First-principles data

- Zn8Te7S in F-43m: r²SCAN E_f -0.59 eV per atom
- LaSi2 in P6/mmm: r²SCAN E_f -0.67 eV per atom; vs lab value: LaSi2 (I41/amd): formation enthalpy -44.4 kcal/mol (298 K)
- hafnium cadmium germanide (Hf₁₅CdGe₁₆) in Cm, No. 8: r²SCAN E_f -0.58 eV per atom
- Ca2Rh3Sn5 in Cmc21: r²SCAN E_f -0.62 eV per atom
- aluminium orthophosphate in P2₁, No. 4: r²SCAN E_f -2.85 eV per atom; vs lab value: AlPO4 (phase not stated): formation enthalpy -1733.8 kJ/mol (single crystal, 298 K)
- GdCd2Sn in P4/mmm: r²SCAN E_f -0.44 eV per atom
- strontium palladium germanide (Sr₃PdGe₃) in C2/m, No. 12: r2SCAN+rVV10 E_f -0.74 eV per atom
- potassium calcium fluorocarbonate in P-6m2, No. 187: r²SCAN E_f -2.62 eV per atom